Computed values

Calculations on SrCuGe2 [R-3m, No. 166] with DFT-LDA yield a density of states within about 0.2 eV of the Fermi energy of 0.315 states/eV per atom and a mean Fermi velocity ⟨vF⟩ of 7.491 10⁵ m/s.
Calculations on Sc3Ru3Ge2Si [P-62m] with vdW-DF2 yield a density of states within about 0.2 eV of the Fermi energy of 0.294 states/eV per atom.
Calculations on AlPd2Cu [Fm-3m, No. 225] with PBEsol+SOC yield a density of states within about 0.2 eV of the Fermi energy of 0.427 states/eV per atom.
Calculations on Ti2Ru3Al [P4/mmm, No. 123] (+3.6% (001) biaxial strain, out-of-plane dimension fixed) with MS-B86bl (remark: doubtful) yield a density of states within about 0.2 eV of the Fermi energy of 0.491 states/eV per atom.
With BEEF-vdW, we obtain for Rh3Ga2Al [P4/mmm, No. 123] (in the Co3Ga2Al lattice) a density of states within about 0.2 eV of the Fermi energy of 0.301 states/eV per atom.
With TASK, we obtain for Mg4LiAg2 [R-3m, No. 166] a density of states within about 0.2 eV of the Fermi energy of 0.317 states/eV per atom.
Calculations on Zr3Mo3N4 [R32, No. 155] with optB88-vdW yield a density of states within about 0.2 eV of the Fermi energy of 0.542 states/eV per atom.
Calculations on NiPdSn [I4/mmm, No. 139] with r2SCAN+rVV10 yield a density of states within about 0.2 eV of the Fermi energy of 0.628 states/eV per atom.
Calculations on Si5CGe4 [R3m, No. 160] (under uniaxial strain of -1% in the [0001] direction) with r2SCAN meta-GGA yield a density of states within about 0.2 eV of the Fermi energy of 0.050 states/eV per atom, a strain energy per atom of 1.273 meV/atom and an axial stress under uniaxial loading (tensile positive) of -2.132 GPa.
With DFT-LDA, we obtain for La2Ni [I4/mcm, No. 140] a density of states within about 0.2 eV of the Fermi energy of 1.054 states/eV per atom.
With rVV10, we obtain for Ti3STe5 [P3m1, No. 156] (in the Zr3STe5 lattice) a density of states within about 0.2 eV of the Fermi energy of 0.683 states/eV per atom.
Calculations on ZrGaSi [P-6m2] with DFT (PBEsol) yield a density of states within about 0.2 eV of the Fermi energy of 0.615 states/eV per atom, a mean Fermi velocity ⟨vF⟩ of 5.849 10⁵ m/s, a direction-averaged ωp of 6.290 eV, an in-plane Drude plasma frequency of 5.960 eV, a Drude plasma frequency for light polarized along c of 6.902 eV and an orientationally averaged ρλ figure of merit of 8.361 10⁻¹⁶ Ω m².
Calculations on CuSnAsSe [R3m, No. 160] (in the CuGeAsSe lattice) with DFT (PBEsol) yield a density of states within about 0.2 eV of the Fermi energy of 0.082 states/eV per atom.
With DFT (PBEsol), we obtain for NiB [I41/amd, No. 141] a density of states within about 0.2 eV of the Fermi energy of 0.576 states/eV per atom and a relative energy E_rel (reference: Cmcm structure) of 15.41 meV/atom.
Calculations on Ir2CuZn4 [Cmmm] (on the lattice of Ir2AuZn4) with r2SCAN+SOC yield a density of states within about 0.2 eV of the Fermi energy of 0.284 states/eV per atom.
Calculations on LaCo2PbSi [I4mm, No. 107] with r2SCAN+rVV10 yield a density of states within about 0.2 eV of the Fermi energy of 0.595 states/eV per atom.